Q: What does r2SCAN give for a peroxy linkage formed by self-trapped holes (charge state +2) in an amorphous oxide of Ga and Zn in the atomic ratio 2:1 (on atoms within a few Å of an O site at the VBM, initially bonded to Ga (1.85 Å), Zn (1.91 Å) and Zn (1.94 Å)) (remark: a learned potential made the glass; not checked against measurements, and a related check on crystals missed; a single hole may be bound too weakly; one site in one model; the holes would rather be in the valence band)?
A: The effective correlation energy U is 0.40 eV.

Task: estimate the r2SCAN result for the vacancy–phosphorus complex (V_Zr–P_Si) in zirconium(IV) silicate in I41/amd (charge -3, C2v symmetry, local vibrational mode: the highest of 2) (remark: its lab check passed, but had no case like this).
Answer: harmonic wavenumber 1196 cm-1

Task: estimate the LDA result for HfO2, o-phase, Pbca, antipolar (epitaxial constraint: polar phase (001), biaxial strain +3%, orientation chosen by lowest energy for this phase) (remark: not checked against measurements).
Answer: shortest edge of the pseudocubic cell 4.827 Å, middle edge of the pseudocubic cell 5.127 Å and longest edge of the pseudocubic cell 5.338 Å

Task: estimate the r2SCAN result for an O atom (of a hydroxyl; neighbours Ga at 1.97 Å (which has 4 O), In at 2.32 Å (4 O), In at 2.41 Å (6 O); H at 1.006 Å; 1.01 Å from the defect) at interstitial H (charge -1; as a hydroxyl; nearest metals Ga at 2.4 Å, In at 2.4 Å, Ga at 2.4 Å, In at 2.7 Å and Ga at 2.7 Å) in amorphous ternary oxide containing indium and gallium in a mole ratio of 2 to 1 (remark: such values missed their lab check; a learned potential made the glass; the structure isn't a minimum in HSE06; metals trap two of the electrons, and in HSE06 such forms are almost never as stable as charge +1).
Answer: quadrupole coupling C_Q of ¹⁷O -3.75 MHz and field-gradient asymmetry η 0.72

Task: estimate the PBEsol result for ordered Sn-for-Si substitution (1 per 32 Si sites) in elemental silicon in Fd-3m (I-43m Si31Sn cell, zero net charge, [111] tensile loading, transverse and shear stresses relaxed).
Answer: true tensile stress (at 15% tensile strain) 18.8 GPa, true tensile stress (at 17.5% tensile strain) 19.4 GPa, true tensile stress (at 20% tensile strain) 19.2 GPa and true tensile stress (at 22.5% tensile strain) 18.8 GPa

Task: estimate the HISS result for V_O with added N near the a-HfO2/a-In2O3 interface (1.3 Å deep in a-In2O3, measured from interface 1) (remark: one site in one model; a metastable level in HSE06; the glass itself may hold the carrier; the same calculation in HSE06 missed its lab check).
Answer: transition level above valence band of amorphous In2O3 (0/-1) 2.70 eV

Q: What does r2SCAN-D4//ωB97X-D3(BJ) give for the gas-phase ion-pair formation e⁻ + SnCl2(OH) → SnCl2⁺ + OH⁻ + e⁻ (remark: not checked against measurements)?
A: The thermochemical threshold energy at 0 K is 10.15 eV.

Q: What does RPBE ΔSCF on r2SCAN+rVV10 geometries give for a C atom (bonded to 2 H, O and C) of intact adsorbed EtOH on clean Cu(100) surface (surface coverage 0.99 nm⁻²)?
A: The core-level C 1s binding energy (from the Fermi level, calibrated to one measured line) is 286.58 eV.

Task: estimate the r2SCAN result for the hcp Ru(0001) / C40 VSi2(0001) junction (listed bottom to top, 3:1 surface-cell match, strain ≤ 1.7%, close-packed rows parallel) (remark: this method missed its lab check; an idealized interface).
Answer: work of adhesion (between the lower Ru and the upper VSi2) 4.86 J/m²

Task: estimate the optB88-vdW//rev-vdW-DF2 result for cleavage of fluorine from surface-bound NbF4, with NbF3 and F both staying adsorbed, on NbSi2(10-12) terminated by silicon (remark: the same calculation in rev-vdW-DF2 missed its lab check; the surface itself rearranges).
Answer: activation barrier from the adsorbed reactant 0.45 eV

Task: estimate the PBE0-D3(BJ) result for the gas-phase reaction SiCl3(dmae) → SiCl3 + dmae (dmae: 2-dimethylaminoethoxo) (remark: not checked against measurements).
Answer: bond dissociation enthalpy at 298 K 454.1 kJ/mol and reaction entropy at 298 K and 1 bar 203 J/(mol K)

Q: What does rev-vdW-DF2 give for Rh3 adsorbed on clean wurtzite ZnO(10-10) (lowest-lying isomer found, unreacted with the support) (remark: the same calculation in r2SCAN+rVV10 missed its lab check; rests on an intact structure that is metastable against reacting with the surface)?
A: The energy to detach one atom as an isolated adatom is 1.97 eV.